Na2Ca3AgSb3 (Amm2, orthorhombic) / a calculation of effective masses (r2SCAN on HSE06's structure, without spin-orbit coupling) / average hole effective mass: 0.35 m0 / electron DOS mass: 0.56 m0 / m*_e along the lightest axis: 0.16 m0 / largest principal value of the conduction-band effective mass tensor: 1.33 m0 / energy separation to the next conduction band at the CBM: 0.31 eV / density of states effective mass of holes m_dh: 0.53 m0
Li3PbI5 (Cm) / r2SCAN+rVV10, averaged at 300 K / average hole effective mass: 0.60 m0
Zn2GaPS2 (Imm2, orthorhombic) / r2SCAN+rVV10, averaged at 300 K / average hole effective mass: 0.53 m0
CdAs2 (I4122, tetragonal) / r2SCAN+D4, averaged at 300 K / average hole effective mass: 0.50 m0 [observed: hole mass = 0.346 m_e (tetragonal, single crystal, transverse, cyclotron resonance)]
BaSrHfZrO6 (F-43m) / a calculation of effective masses (r2SCAN on HSE06's structure, without spin-orbit coupling) / average hole effective mass: 2.03 m0 / electron DOS mass: 1.44 m0 / m*_e along the lightest axis: 0.54 m0 / largest principal value of the conduction-band effective mass tensor: 0.54 m0 / energy separation to the next conduction band at the CBM: 0.00 eV / density of states effective mass of holes m_dh: 6.30 m0
ZrIBr (Pnma, orthorhombic) / r2SCAN, averaged at 300 K / average hole effective mass: 1.02 m0
NaGeSbO5 (C2/c) / a calculation of effective masses (r2SCAN on HSE06's structure, without spin-orbit coupling) / average hole effective mass: 3.48 m0 / electron DOS mass: 0.37 m0 / m*_e along the lightest axis: 0.36 m0 / largest principal value of the conduction-band effective mass tensor: 0.41 m0 / energy separation to the next conduction band at the CBM: 2.98 eV / density of states effective mass of holes m_dh: 4.33 m0
PbSnI4 (C2/m) / r2SCAN, averaged at 300 K / average hole effective mass: 1.02 m0
BaCuSbSe3 (Cmcm, orthorhombic) / a calculation of effective masses (r2SCAN on HSE06's structure, without spin-orbit coupling) / average hole effective mass: 0.30 m0 / electron DOS mass: 1.28 m0 / m*_e along the lightest axis: 0.11 m0 / largest principal value of the conduction-band effective mass tensor: 3.75 m0 / energy separation to the next conduction band at the CBM: 0.07 eV / density of states effective mass of holes m_dh: 0.48 m0
NaCl-type MgTe / r2SCAN+rVV10, averaged at 300 K / average hole effective mass: 0.58 m0
InSnSeCl (Pmn21, orthorhombic) / r2SCAN, averaged at 300 K / average hole effective mass: 0.20 m0
NbS2Cl2 (C2/m, monoclinic) / r2SCAN+rVV10, averaged at 300 K / average hole effective mass: 2.36 m0
AgCuI2 (P-4m2, tetragonal) / r2SCAN+D4, averaged at 300 K / average hole effective mass: 2.01 m0
KTe2O6 (C2/m, monoclinic) / r2SCAN, averaged at 300 K / average hole effective mass: 5.49 m0
Ba2ZnO2Te (P4/mmm, tetragonal) / r2SCAN, averaged at 300 K / average hole effective mass: 0.68 m0
BaAg2Se2 (P63/mmc, hexagonal) / r2SCAN+rVV10, averaged at 300 K / average hole effective mass: 0.35 m0